| crystal | symmetry | system | functional | remark | result | observed |
|---|---|---|---|---|---|---|
| ZnS (zinc sulfide) | P3m1 | (0001) plane strained biaxially by +1.6% | optB88-vdW | - | computed minimum direct band gap 1.938 eV | unstrained ZnS (cubic, F-43m): band gap = 3.8 eV (single crystal) |
| ordered In<sub>0.5</sub>Al<sub>0.5</sub>P<sub>0.5</sub>As<sub>0.5</sub> | P3m1 | - | HSE06 | - | computed minimum direct band gap 2.058 eV | - |
| Cu<sub>2</sub>CdSiSeTe<sub>3</sub> | Cm | - | HSE06 | - | computed minimum direct band gap 1.266 eV; m<sub>h</sub>* (harmonic average over directions) 0.248 m_0 | - |
| Mg<sub>2</sub>Pb<sub>2</sub>SnS<sub>5</sub> | R3m | uniaxial strain ε = +1.2% along [0001] | PBEsol | - | computed minimum direct band gap 0.701 eV | - |
| chalcostibite CuSbS2 | Pnma | - | r2SCAN0 | - | computed minimum direct band gap 2.462 eV | smallest direct gap = 1.6 eV (300 K, optical absorption) |
| Lu<sub>2</sub>Ti<sub>2</sub>O<sub>7</sub> (lutetium titanate) | C2/m | uniaxial strain ε = +3% along [001] | HSE06 | - | computed minimum direct band gap 5.546 eV; energy difference ΔE with respect to the unstrained lattice 5.182 meV atom⁻¹; axial stress under uniaxial loading (tensile positive) 3.971 GPa | - |
| GaB<sub>2</sub>N<sub>3</sub> | P3m1 | - | HSE06 | - | computed minimum direct band gap 5.050 eV | - |
| Ba2TlO3Br | P4/nmm | - | AM05 | doubtful: the gap is so narrow that the bands may be crossed or inverted | computed minimum direct band gap 1.016 eV | - |
| MgBe2As2 | P-3m1 | - | HSE06 | - | computed minimum direct band gap 3.218 eV | - |
| ordered Zn<sub>2</sub>Si<sub>0.5</sub>Ge<sub>0.5</sub>O<sub>4</sub> | F-43m | - | PBEsol | - | computed minimum direct band gap 1.876 eV | - |
| TlHSe | I4mm | on the lattice of CsHSe | HSE06 | - | computed minimum direct band gap 2.622 eV | - |
| Be4Se3S | Amm2 | - | HSE06 | - | computed minimum direct band gap 4.225 eV | - |
| Y5InN6 | P2/m | +0.8% biaxial strain in the (010) plane | evGW0@r2SCAN | - | computed minimum direct band gap 1.257 eV | - |
| ordered Sc<sub>0.5</sub>Al<sub>0.5</sub>N | C2/m | - | vdW-DF3-opt2 | - | computed minimum direct band gap 2.431 eV | - |
| BiSeO | I4/mmm | uniaxial strain ε = +2% along [001] | r2SCAN0 | - | computed minimum direct band gap 2.072 eV | - |
| RbMgH2F | P4/mmm | - | CAM-B3LYP | - | computed minimum direct band gap 8.236 eV; Hill shear modulus 36.27 GPa; E<sub>Hill</sub> 86.52 GPa; c<sub>11</sub> 69.92 GPa; c<sub>12</sub> 28.48 GPa; c<sub>13</sub> 31.78 GPa | - |
| ordered In<sub>0.25</sub>Al<sub>0.75</sub>P<sub>0.5</sub>As<sub>0.5</sub> | R3m | (0001) plane strained biaxially by +1% | r2SCAN-L | - | computed minimum direct band gap 1.869 eV | - |
| ReO3-type tungsten trioxide | - | (111) plane strained biaxially by +3.6% | HSE06 | - | computed minimum direct band gap 2.508 eV; energy difference ΔE with respect to the unstrained lattice 36.02 meV atom⁻¹; mean in-plane normal stress in the tension-positive convention 11.76 GPa | unstrained WO3 (P21/c): smallest direct gap = 3.5 eV (direct optical gap, photoelectrochemical) |
| MgGeP2O8 | C2/m | +2% uniaxial strain along [001] | HSE06 | - | computed minimum direct band gap 5.683 eV | - |
| ordered Ga<sub>0.25</sub>Al<sub>0.75</sub>As<sub>0.75</sub>Sb<sub>0.25</sub> | Cm | - | r2SCAN | - | computed minimum direct band gap 1.417 eV | - |
| ordered In<sub>0.25</sub>Ga<sub>0.25</sub>Al<sub>0.5</sub>Sb | P-4m2 | at a pressure of 1 GPa | r2SCAN | - | computed minimum direct band gap 0.914 eV | - |
| KRbIn2As2O | Cm | +2.25% shear strain between [010] and [100] | r2SCANh | - | computed minimum direct band gap 1.693 eV; energy difference ΔE with respect to the unstrained lattice 0.875 meV atom⁻¹; τ<sub>shear</sub> 0.466 GPa | - |
| B<sub>2</sub>NP | P-4m2 | at a pressure of 6 GPa | PBEsol | - | computed minimum direct band gap 0.229 eV | - |
| alpha-Zr<sub>2</sub>N<sub>2</sub>S | - | uniaxial strain ε = -0.8% along [0001] | M06-2X | - | computed minimum direct band gap 5.255 eV | - |
| CsRb3Cl8 | Cm | on the lattice of CsRb3Br8 | optPBE-vdW | - | computed minimum direct band gap 1.995 eV | - |
| NaAuF<sub>6</sub> | R-3 | - | RS-DDH | - | computed minimum direct band gap 6.270 eV | - |
| MgSe | R3m | +1.6% uniaxial strain along [1-100] | HSE06 | - | computed minimum direct band gap 3.594 eV | unstrained MgSe (zinc blende, F-43m): band gap = 4.05 eV (300 K) |
| LuTaS<sub>4</sub> | C2/c | - | MS0 | - | computed minimum direct band gap 0.928 eV | - |
| Cd3HgTe4 | R3m | at 2 GPa | HSE12 | - | computed minimum direct band gap 1.325 eV | Cd0.75Hg0.25Te (alloy, F-43m): optical gap = 1.15 eV (film, electrodeposited as x = 0.72, annealed at 300 C with Hg loss, optical absorption) |
| zinc-blende GaN | F-43m | at 8 GPa | HSE06 | - | computed minimum direct band gap 3.337 eV | GaN (sphalerite, F-43m) at ambient pressure: band gap = 3.27 eV |
| BaSr3Mg2As4 | Cm | on the lattice of BaSr3Mg2P4 | GW (G₀W₀@r2SCAN) | - | computed minimum direct band gap 1.981 eV | - |
| NaSrInF<sub>6</sub> | P312 | at a pressure of 5 GPa | HSEsol | - | computed minimum direct band gap 7.959 eV | - |